ωB97M-V//ωB97X-D3(BJ) run on the gas-phase dissociative electron attachment e⁻ + PO(OH) → PO + OH⁻ (remark: not checked against measurements) finished: thermochemical threshold at 0 K = 3.10 eV
ωB97M-V//ωB97X-D3(BJ) run on gas-phase dissociative electron attachment e⁻ + PhCOOH → C7H5O (SMILES O=[C]c1ccccc1) + OH⁻, parent molecule: benzoic acid (remark: not checked against measurements) finished: thermochemical threshold at 0 K = 2.98 eV
r2SCAN-D4//ωB97X-D3(BJ) run on loss of Cl⁻ from SbCl2(SH) on gas-phase electron attachment to leave neutral SbCl(SH) (remark: not checked against measurements) finished: thermochemical threshold at 0 K = -0.22 eV
ωB97M-V//ωB97X-D3(BJ) run on gas-phase dissociative electron attachment e⁻ + AlMe(SH) → AlMe + SH⁻ (remark: not checked against measurements) finished: thermochemical threshold at 0 K = 0.17 eV
CCSD(T)//ωB97X-D3(BJ) run on the gas-phase dissociative ionization e⁻ + Si(NCO)2 → Si(NCO) + NCO⁺ + 2 e⁻ (remark: not checked against measurements) finished: thermochemical threshold at 0 K = 16.43 eV
r2SCAN-D4//ωB97X-D3(BJ) run on gas-phase dissociative electron attachment e⁻ + La(OMe)2 → La(OMe) + OCH3⁻ (remark: not checked against measurements) finished: thermochemical threshold at 0 K = 3.12 eV
B2GP-PLYP-D3(BJ)//ωB97X-D3(BJ) run on the gas-phase dissociative electron attachment e⁻ + SiHFCl → SiHF⁻ + Cl (remark: not checked against measurements) finished: thermochemical threshold at 0 K = 2.72 eV
ωB97M-V//ωB97X-D3(BJ) run on gas-phase ion-pair formation e⁻ + FeCpCl(CO) → FeCp(CO)⁺ + Cl⁻ + e⁻ (remark: not checked against measurements; a ground state's spin is unsure) finished: thermochemical threshold at 0 K = 6.80 eV
B2GP-PLYP-D3(BJ)//ωB97X-D3(BJ) run on gas-phase dissociative electron attachment e⁻ + C5Me5H → C9H13⁻ (SMILES CC1=C(C)C(C)=C(C)[CH]1) + CH3, parent molecule: pentamethylcyclopentadiene (remark: not checked against measurements) finished: thermochemical threshold at 0 K = 1.48 eV
CCSD(T)//ωB97X-D3(BJ) run on gas-phase ion-pair dissociation e⁻ + RhS2 → RhS⁺ + S⁻ + e⁻ (remark: not checked against measurements; some of this molecule's thresholds have a large triples correction; a ground state's spin is unsure; a species has a lower, rearranged form) finished: thermochemical threshold at 0 K = 9.54 eV
r2SCAN-D4//ωB97X-D3(BJ) run on Ga(NH2)⁺ + NH2 + 2e⁻ channel in electron ionization of gas-phase Ga(NH2)2 (remark: not checked against measurements) finished: thermochemical threshold at 0 K = 10.20 eV
B2GP-PLYP-D3(BJ)//ωB97X-D3(BJ) run on gas-phase ion-pair formation e⁻ + P(vinyl)2 → P(vinyl)⁻ (rearranged) + C2H3⁺ + e⁻ (remark: not checked against measurements) finished: thermochemical threshold at 0 K = 10.99 eV
ωB97M-V//ωB97X-D3(BJ) run on gas-phase ion-pair dissociation e⁻ + RuF2(CO) → RuF(CO)⁺ + F⁻ + e⁻ (remark: not checked against measurements; a ground state's spin is unsure) finished: thermochemical threshold at 0 K = 9.53 eV
B2GP-PLYP-D3(BJ)//ωB97X-D3(BJ) run on gas-phase dissociative ionization e⁻ + Mo(NtBu)H → Mo(NtBu) + H⁺ + 2 e⁻ (remark: not checked against measurements; a ground state's spin is unsure; spin-contaminated) finished: thermochemical threshold at 0 K = 16.49 eV
r2SCAN-D4//ωB97X-D3(BJ) run on gas-phase dissociative electron attachment e⁻ + Te(SiMe3)Cl → TeCl + SiMe3⁻ (remark: not checked against measurements) finished: thermochemical threshold at 0 K = 2.03 eV
B2GP-PLYP-D3(BJ)//ωB97X-D3(BJ) run on the gas-phase dissociative ionization e⁻ + AgH → Ag + H⁺ + 2 e⁻ (remark: not checked against measurements) finished: thermochemical threshold at 0 K = 15.73 eV
ωB97M-V//ωB97X-D3(BJ) run on gas-phase dissociative ionization e⁻ + Ru(EtCp)Me(CO) → RuMe(CO) + EtCp⁺ + 2 e⁻ (remark: not checked against measurements; a ground state's spin is unsure) finished: thermochemical threshold at 0 K = 11.75 eV
CCSD(T)//ωB97X-D3(BJ) run on the gas-phase dissociative ionization e⁻ + RhMe(CO) → Rh(CO) + CH3⁺ + 2 e⁻ (remark: not checked against measurements; some of this molecule's thresholds have a large triples correction) finished: thermochemical threshold at 0 K = 12.21 eV
B2GP-PLYP-D3(BJ)//ωB97X-D3(BJ) run on gas-phase ion-pair formation e⁻ + PH2(OtBu) → PH2⁻ + OtBu⁺ (rearranged) + e⁻ (remark: not checked against measurements) finished: thermochemical threshold at 0 K = 8.06 eV
PBE0-D3(BJ)//ωB97X-D3(BJ) run on dissociative electron capture by gaseous InF(OH) to form the InF⁻ anion and neutral OH (remark: not checked against measurements) finished: thermochemical threshold at 0 K = 1.20 eV
CCSD(T)//ωB97X-D3(BJ) run on gas-phase ion-pair formation e⁻ + OSiMe3 → Si(O)Me2⁺ + CH3⁻ + e⁻, parent molecule: trimethylsiloxyl radical (remark: not checked against measurements) finished: thermochemical threshold at 0 K = 10.52 eV
CCSD(T)//ωB97X-D3(BJ) run on gas-phase electron-impact dissociative ionization e + GeHF2Cl → GeHF2⁺ + Cl + 2e (remark: not checked against measurements) finished: thermochemical threshold at 0 K = 13.09 eV
B2GP-PLYP-D3(BJ)//ωB97X-D3(BJ) run on electron-impact ion-pair formation from gas-phase SiCl2(AsH3) producing SiCl2⁻ and AsH3⁺ (remark: not checked against measurements) finished: thermochemical threshold at 0 K = 8.74 eV
PBE0-D3(BJ)//ωB97X-D3(BJ) run on dissociative attachment (e + SnF → Sn⁻ + F, gas phase) (remark: not checked against measurements) finished: thermochemical threshold at 0 K = 3.57 eV
PBE0-D3(BJ)//ωB97X-D3(BJ) run on dissociative attachment of a free electron to GeH2F (gas phase, products GeHF⁻ and H) (remark: not checked against measurements) finished: thermochemical threshold at 0 K = 0.84 eV
r2SCAN-D4//ωB97X-D3(BJ) run on gas-phase dissociative ionization e⁻ + BH(OMe) → BH + OCH3⁺ (rearranged) + 2 e⁻ (remark: not checked against measurements) finished: thermochemical threshold at 0 K = 12.82 eV
B2GP-PLYP-D3(BJ)//ωB97X-D3(BJ) run on dissociative electron capture by gaseous Fe(CO)(NO)2 to form the Fe(CO)(NO)⁻ anion and neutral NO (remark: not checked against measurements) finished: thermochemical threshold at 0 K = 0.27 eV
CCSD(T)//ωB97X-D3(BJ) run on dissociative (e,2e) ionization of gas-phase TiCl2(OH) to OH⁺ and neutral TiCl2 (remark: not checked against measurements) finished: thermochemical threshold at 0 K = 18.04 eV
B2GP-PLYP-D3(BJ)//ωB97X-D3(BJ) run on the gas-phase dissociative ionization e⁻ + HfCl2Br → HfCl2⁺ + Br + 2 e⁻ (remark: not checked against measurements) finished: thermochemical threshold at 0 K = 12.03 eV
B2GP-PLYP-D3(BJ)//ωB97X-D3(BJ) run on gas-phase ion-pair dissociation e⁻ + YH2 → YH⁺ + H⁻ + e⁻ (remark: not checked against measurements) finished: thermochemical threshold at 0 K = 8.28 eV
ωB97M-V//ωB97X-D3(BJ) run on gas-phase dissociative electron attachment e⁻ + TiPhCl3 → TiPhCl2⁻ + Cl (remark: not checked against measurements) finished: thermochemical threshold at 0 K = 2.10 eV
ωB97M-V//ωB97X-D3(BJ) run on gas-phase dissociative electron attachment e⁻ + MoCp(OH) → MoCp + OH⁻ (remark: not checked against measurements) finished: thermochemical threshold at 0 K = 3.64 eV